Calculated properties

Crystal & Space group & System & Method & Remark & Result \\
\hline
B3N2P & I-4m2, #119 & under uniaxial strain of -1.6% in the [110] direction & PBEsol & - & strain-induced change in total energy 3.030 meV per atom; uniaxial normal stress (compression negative) -7.834 GPa \\
GeSi5 & I-4m2, #119 & under uniaxial strain of -1% in the [110] direction & PBEsol & - & strain-induced change in total energy 0.757 meV per atom; uniaxial normal stress (compression negative) -1.155 GPa \\
ScGa2AlN4 & Amm2 & +1.5% uniaxial strain along [100], other dimensions held & WC & - & strain-induced change in total energy 2.520 meV per atom; uniaxial normal stress (compression negative) 4.538 GPa \\
Hf2TiSe6 & R-3, #148 & under biaxial strain of -1.5% in the (0001) plane & r2SCAN+D3(BJ) & - & strain-induced change in total energy 5.149 meV per atom; avg. in-plane stress (+ = tension) -2.301 GPa \\
In2TeSe & Cm, #8 & under uniaxial strain of +2% in the [010] direction & rVV10 & doubtful: it relaxed to a cell whose proportions differ from the given one's by over 8% & strain-induced change in total energy 1.494 meV per atom; uniaxial normal stress (compression negative) 0.766 GPa \\
kesterite CZTS & - & under uniaxial strain of +2% in the [001] direction & SevenNet-l3i5 (machine-learned potential) & - & strain-induced change in total energy 1.002 meV per atom; uniaxial normal stress (compression negative) 0.801 GPa \\
3R-tungsten disulfide & - & +1% [11-20] uniaxial strain, lateral dimensions fixed & r2SCAN+D3(BJ) & - & strain-induced change in total energy 1.336 meV per atom; uniaxial normal stress (compression negative) 2.493 GPa \\
ScGaAl2N4 & R3m, #160 & under biaxial strain of +2.25% in the (0001) plane & r²SCAN & - & strain-induced change in total energy 14.12 meV per atom; avg. in-plane stress (+ = tension) 8.509 GPa \\
NaZnSeH & R-3m & +1.5% biaxial strain in the (11-20) plane & r2SCAN+SOC & - & strain-induced change in total energy 1.723 meV per atom; avg. in-plane stress (+ = tension) 0.990 GPa \\
SrCu2O2 & I41/amd, #141 & under uniaxial strain of -2% in the [001] direction & PBEsol+D3 & - & strain-induced change in total energy 3.106 meV per atom; uniaxial normal stress (compression negative) -3.660 GPa \\
hexagonal-diamond Ge & P63/mmc & +2.4% biaxial strain in the (11-20) plane, other dimensions held & PBEsol & - & strain-induced change in total energy 13.27 meV per atom; avg. in-plane stress (+ = tension) 3.692 GPa \\
alpha-zinc pyrovanadate & - & under uniaxial strain of -1.5% in the [001] direction & r2SCAN+rVV10 & - & strain-induced change in total energy 1.011 meV per atom; uniaxial normal stress (compression negative) -1.632 GPa \\
InGaN2 & I-42d, #122 & under biaxial strain of +1% in the (001) plane & PBEsol & - & strain-induced change in total energy 1.444 meV per atom; avg. in-plane stress (+ = tension) 1.763 GPa \\
MgZn2O3 & I4/mmm, #139 & biaxially strained by +1.6% in the (001) plane, cell otherwise fixed & r²SCAN & - & strain-induced change in total energy 5.758 meV per atom; avg. in-plane stress (+ = tension) 5.814 GPa \\
HfO2 & Pmn21 & +1.12% shear strain between [100] and [010] & PBEsol & - & strain-induced change in total energy 0.397 meV per atom; τ_shear 1.029 GPa \\
SiGe & Amm2, #38 & +3% shear deformation between [100] and [001] & PET-MAD-S 1.6 (machine-learned potential) & - & strain-induced change in total energy 3.949 meV per atom; τ_shear 1.875 GPa \\
TiAu4 & I4/m, #87 & under uniaxial strain of +1.5% in the [100] direction & MACE-MPA-0 (machine-learned potential) & - & strain-induced change in total energy 0.944 meV per atom; uniaxial normal stress (compression negative) 1.159 GPa \\
Mo4STe7 & P3m1, #156 & under uniaxial strain of -2% in the [0001] direction & LDA & - & strain-induced change in total energy 2.056 meV per atom; uniaxial normal stress (compression negative) -1.306 GPa \\
In2Ga2N3As & Pmm2, #25 & under biaxial strain of +2.4% in the (010) plane & PET-OMAD-S (machine-learned potential) & - & strain-induced change in total energy 10.56 meV per atom; avg. in-plane stress (+ = tension) 4.207 GPa \\
ScBiS2 & C2/c, #15 & under uniaxial strain of -2.4% in the [010] direction & HSE06 & doubtful & strain-induced change in total energy 4.122 meV per atom \\
KNaTeBr6 & P312 & -0.5% uniaxial strain along [11-20] & LDA & - & strain-induced change in total energy 0.024 meV per atom; uniaxial normal stress (compression negative) -0.027 GPa \\
Sc3Pd2Ni & P4/mmm, #123 & -3% [110] uniaxial strain, lateral dimensions fixed & r2SCAN+SOC & doubtful & strain-induced change in total energy 8.630 meV per atom \\
LiAgGa2S4 & I-42m, #121 & under biaxial strain of +1.2% in the (001) plane & SevenNet-l3i5 (machine-learned potential) & - & strain-induced change in total energy 1.307 meV per atom; avg. in-plane stress (+ = tension) 0.824 GPa \\
wurtzite ZnO & P63mc & -0.75% biaxial strain in the (10-10) plane & r²SCAN & - & strain-induced change in total energy 0.779 meV per atom; avg. in-plane stress (+ = tension) -1.403 GPa \\